First-principles data

r2SCAN+rVV10 run on α-quartz SiO2(0001) with 9.7 geminal silanols per nm², C atom (in C12H31N4W; bonded to 3 H and N; C-N 1.47 Å; one of 2 alike) of reacted W(NtBu)2(NMe2)2 (turned into C12H31N4W (with H from the slab, on O)), coverage 0.70 per nm² (remark: other products may be lower) finished: bonded C–H distance = 1.09 Å, height h above the top non-H atom of the adsorbate-free slab = 2.6 Å